Computed values

Hf2NiSn (P21/m, no. 11) by r²SCAN → ⟨V_Bader⟩(Hf) 15.7 Å^3, ⟨V_Bader⟩(Ni) 19.5 Å^3, ⟨V_Bader⟩(Sn) 26.8 Å^3
LaIrPtP2 (P4/nmm, no. 129) by r²SCAN → wavelength of the dip in reflectivity 460 nm, dip reflectivity R_dip 36 %